{"compound": "MgPd3", "space_group": "Cmmm", "method": "PET-OMAD-S (machine-learned potential)", "volume per atom [Å³/atom]": 14.9}
{"compound": "FeAl₂F₉", "space_group": "P3̄m1", "system": "-2% biaxial strain in the (0001) plane", "method": "PBE", "volume per atom [Å³/atom]": 12.9}
{"compound": "Hg₅S₃Se₂", "space_group": "R3m", "system": "+2% biaxial strain in the (0001) plane", "method": "PW91", "volume per atom [Å³/atom]": 29.1}
{"compound": "Ti₃N₂O₃", "space_group": "Cmc2₁", "method": "WC", "volume per atom [Å³/atom]": 11.4}